DFT results

## bare monoclinic HfO2(-111), Si atom (in C3H9Si; bonded to 3 C, and to O of the surface) of reacted SiMe3F (split into C3H9Si (on O) and F (on Hf)), coverage 0.76 per nm²
HSE06 ΔSCF on r2SCAN+rVV10 geometries results
remark: its lab check passed, but had no case like this; other products may be lower
core-level Si 2p3/2 binding energy (from the vacuum level of the adsorbate-free surface, calibrated to one measured line): 106.12 eV

## α-cristobalite SiO2(101) with 4.9 single silanols per nm², reaction O-VOCl2* + H2O → O-VCl2(OH)2* (addition across a double bond; following O-H* + VOCl3 → O-VOCl2* + HCl; the grafted V is bonded to one O of the surface), 1.63 nm² cell
r2SCAN+rVV10 results
Bader charge of the reacting V atom at the transition state: 2.23 e

## β-silicon nitride (space group P63/m), magnesium-titanium pair (Mg_Si–Ti_Si), net spin 1 μB at charge +1 and 0 μB at charge 0
r²SCAN results
remark: the spin is unsure; one charge would lose its carrier to a band; depends on the cell's size
mass-weighted displacement ΔQ between the charge states (+1/0): 0.38 amu^½ Å
largest displacement of an atom between the charge states (+1/0): 0.03 Å

## zero-bias MIM junction of FE Hf0.5Zr0.5O2(001) (Pca2_1) with W(110) on both sides, 8 cation planes thick, ordered alloy, bcc W strained to fit the film, abrupt single-domain model, polarization counted from cubic fluorite, with Zr in place of all the outermost cations at its top interface, polarized away from the top interface
TASK on r2SCAN+rVV10 geometries results
remark: not checked against measurements
shift of the top interface's electron barrier from the stoichiometric interface's: 0.04 eV

## zinc blende Si0.5Ge0.5, vacancy-oxygen pair (v_Ge–O_i), an ordered alloy, net spin 0 μB at charge 0 and 1 μB at charge -1, in a metastable form at charge -1
DD-r2SCAN results
remark: such values missed their lab check
relaxation energy (charge 0, from the geometry of charge -1): 0.13 eV
Huang Rhys factor (charge 0, from the geometry of charge -1): 11
effective phonon energy (charge 0, along the 0/-1 configuration coordinate): 12 meV
relaxation energy (charge -1, from the geometry of charge 0): 0.15 eV
Huang Rhys factor (charge -1, from the geometry of charge 0): 11
effective phonon energy (charge -1, along the 0/-1 configuration coordinate): 13 meV

## excess Mo atom in non-crystalline ZrSiO4, charge +4, mean over cells' lowest sites
r²SCAN results
remark: a learned potential made the glass
Bader charge of Mo: 2.29 e
net spin moment: 1 μB

## IrF6 on Al/Ir-terminated IrAl(110) with 9.8 preadsorbed F atoms/nm², 1.02 nm² cell
rev-vdW-DF2 results
remark: this method missed its lab check on clean surfaces; the surface itself rearranges; an adsorbed state may be short-lived; it may split as it lands; the layer has a lower arrangement that the search missed; the search may have missed a lower arrangement of the layer; may include a further rebuilding of the surface
adsorption energy (negative if bound): -4.72 eV

## distorted, bare (100) slab of cubic TaN, surface Ta atom (bonded to 5 N and H; 0.7 Å below the adsorbate-free surface's top heavy atom) beside intact adsorbed Sn(NMe2)4, coverage 0.65 per nm²
PBEsol ΔSCF on r2SCAN+rVV10 geometries results
remark: its lab check passed, but had no case like this; the thin slab distorts; the surface is metastable, as it has a lower form; the slab is probably too thin, so it may be 0.4 eV off; its calibration, in a metal, may not carry over; at best metastable, as a reacted form is lower
core-level Ta 4f7/2 binding energy (from the Fermi level, calibrated to one measured line): 23.60 eV